## SrCaCr(PO4)2 (space group #2)
Boltzmann equation in r2SCAN+U results
remark: without scattering by spins
ratio of the best direction's lattice thermal conductivity to the worst's at 300 K by the Boltzmann equation in r2SCAN+U: 1.50
lattice thermal conductivity in its worst direction at 300 K by the Boltzmann equation in r2SCAN+U: 1.62 W/(m K)
mean lattice thermal conductivity in r2SCAN+U at 300 K: 2.04 W/(m K)

## Si2BP (space group #122)
r2SCAN results
volume: 15.2 Å³/atom